DFT results

compound & system & method & remark & position of the vertical 0 → -1 level above the top of the valence band of In$_{0.5}$Ga$_{0.5}$As [eV] & E$_{relax}$ after vertical transition (0 → -1) [eV] & position of the vertical -1 → 0 level above the top of the valence band of In$_{0.5}$Ga$_{0.5}$As [eV] & E$_{relax}$ after vertical transition (-1 → 0) [eV] & mass-weighted distortion ΔQ (0/-1) [amu^½ Å] \\
\hline
V_As near the interface of Al$_2$O$_3$ with cation-terminated In$_{0.5}$Ga$_{0.5}$As(001) & site bound to 2 Ga and 2 In in In$_{0.5}$Ga$_{0.5}$As, 4.8 Å from interface 2, where its lower cation-terminated (001) face meets Al$_2$O$_3$ & HSE06 hybrid DFT & one site in one model; a metastable level; this method missed its lab check; includes rebonding & 1.17 & 0.65 & -0.02 & 0.54 & 15.3 \\